## GaSn2As [I-42d, #122]
HSE06 results
ΔHf: -0.07 eV per atom